HfZr4C4 (I4/m), (101) surface, 11.8 Å film
functional: r2SCAN meta-GGA
surface formation energy: 2.44 J/m2

tetragonal CoPtNi2(100) (#139), d_slab = 9.0 Å
functional: EAM (force field)
surface formation energy: 2.35 J/m2

monoclinic PbTiO3(010) (#12), d_slab = 3.8 Å
functional: HSE06 hybrid DFT
surface formation energy: 0.31 J/m2

orthorhombic MoCS(010) (#36), d_slab = 15.1 Å
functional: DFT (PBEsol)
surface formation energy: 1.11 J/m2